First-principles data

Formula  Space group  Case  Functional  Result
Nb$_{4}$O$_{5}$  P4$_{2}$/nmc  vanadium substituting for niobium, 1 of 16 replaced  r²SCAN  electronic DOS in a window of about ±0.4 eV centered on the Fermi energy 0.313 states/eV per atom
CsCl-type PdIn  -  -  WC  electronic DOS in a window of about ±0.4 eV centered on the Fermi energy 0.377 states/eV per atom
MgVPd14  P4/mmm  -  PBEsol  electronic DOS in a window of about ±0.4 eV centered on the Fermi energy 1.181 states/eV per atom; spin polarisation of the electronic states near the Fermi level 4.64 %; maximum site-projected spin moment 0.444 μB
SrPdZnGe$_{2}$  I$\bar{4}$m2  In$_{Pd}$, 1 of 5 replaced  PBEsol  electronic DOS in a window of about ±0.4 eV centered on the Fermi energy 0.296 states/eV per atom
Mo3Ni2N  P4132  -  r2SCAN+SOC  electronic DOS in a window of about ±0.4 eV centered on the Fermi energy 0.607 states/eV per atom
Ca$_{3}$Ga$_{3}$Si  P$\bar{1}$  -  r²SCAN  electronic DOS in a window of about ±0.4 eV centered on the Fermi energy 0.462 states/eV per atom
Ba$_{3}$Sc$_{2}$NbO$_{9}$  P$\bar{3}$m1  Va$_{Ba}$[0] (site 2 of 2), simulation box of 30 atoms  PBEsol  electronic DOS in a window of about ±0.4 eV centered on the Fermi energy 0.736 states/eV per atom
FePt$_{2}$Ni  P4mm  Al$_{Fe}$, 1 of 8 replaced  r²SCAN  electronic DOS in a window of about ±0.4 eV centered on the Fermi energy 0.755 states/eV per atom; spin polarisation of the electronic states near the Fermi level -45.52 %; net μ$_{spin}$ per cell 32.13 μB; maximum site-projected spin moment 3.278 μB
La$_{2}$Pd$_{3}$AgP$_{4}$  C222  Au$_{Pd}$ (4-fold site), 1 of 9 replaced  vdW-DF2  electronic DOS in a window of about ±0.4 eV centered on the Fermi energy 0.412 states/eV per atom
Ca2MnPd3As4  P-4m2  -  r²SCAN  electronic DOS in a window of about ±0.4 eV centered on the Fermi energy 0.353 states/eV per atom; spin polarisation of the electronic states near the Fermi level 1.76 %; maximum site-projected spin moment 4.038 μB
Hf$_{4}$Ta$_{4}$TeSe$_{3}$  I4mm  -  HSE06+D3(BJ)  electronic DOS in a window of about ±0.4 eV centered on the Fermi energy 0.428 states/eV per atom; excess enthalpy over a mechanical mixture of P4/nmm HfTaSe and P4/nmm HfTaTe 8.018 meV atom⁻¹
ZrNb$_{2}$MoN$_{4}$  P3m1  N$_{i}$[0], simulation box of 32 atoms  PBEsol  electronic DOS in a window of about ±0.4 eV centered on the Fermi energy 0.327 states/eV per atom